ordered Ba0.5Sr0.5Pb2Te3 in C2/m, No. 12
functional: WC
remark: doubtful: it includes the strain energy of another functional's geometry
mixing enthalpy with respect to Immm SrPb2Te3 and Immm BaPb2Te3: -0.279 meV per atom